HSE06 predicts that C6H8CdClO3P (C2/c) has a calculated band gap energy Eg of the free-standing monolayer of 5.33 eV.
r²SCAN predicts that the (001) surface of Dy2Al3Si2 (C2/m) (ending in Si over Dy) has an E_vac − EF of 3.77 eV.
r2SCAN+rVV10 predicts that a self-trapped electron in YSc2In3Se6 (C2/m) (remark: no self-trapped carrier was found) has a polaron self-trapping energy of 0.00 eV.
r2SCAN+rVV10 with HSE06 band edges predicts that antisite Se on the Cd sublattice (Se_Cd) in ordered CdSe0.5S0.5 (P-4m2) (in the growth that favours it most) (remark: further charges may be stable) has a formation energy at the VBM for charge state +2 of 0.92 eV, a formation energy at the VBM for charge state +1 of 1.09 eV and a formation energy at the VBM for charge state 0 of 1.60 eV.
r²SCAN predicts that the random-alloy phase of Ca0.5La0.5Ni2Ge2 (I4/mmm) has a V/N of 16.9 A^3/atom.
r2SCAN with HSE06 band edges predicts that Mg incorporated on the Cu sublattice (Mg_Cu) in stannite copper zinc germanium selenide (I-42m) (in the growth that favours it most) has a ΔHf (EF = E_VBM + Eg/2) of 0.55 eV.
r²SCAN predicts that the random-alloy phase of Co0.25Cr0.75Si (P2_13) has a V/N of 11.8 A^3/atom.
r2SCAN+rVV10 predicts that a MgMnSe2(112) slab (P-4m2) (MgMnSe2-terminated, with MgMnSe2 beneath) has a height of occupied surface states above the valence-band maximum (VBM) of 0.28 eV, an unoccupied surface-state depth (Ec − Ess) of 0.12 eV and an isotropic surface stress f (tensile positive) of 0.1 N/m.
HSE06 gives the (100) surface of CaScO(AsO4) (C2/c) (ending in O over O and CaScOAs, from the bulk band edges) a conduction band minimum below the vacuum level of 2.68 eV.
HSE06 predicts that a Zn–O defect pair (Zn_Si–O_i) in c-silicon has a total spin moment for q = 0 of 0 μ_B, a total spin moment for q = -1 of 1 μ_B and a total spin moment for q = -2 of 0 μ_B.
r²SCAN gives a Ba6CuPd(10-11) slab (P-31c) (Ba-terminated, with Ba, Ba and Pd beneath) an E_vac − EF of 2.27 eV.
r²SCAN gives a CRh3Tm(111) slab (Pm-3m) (terminated by half a layer of C, with TmRh3 beneath) a Δz of surface C (positive away from the slab center) of -0.28 angstrom.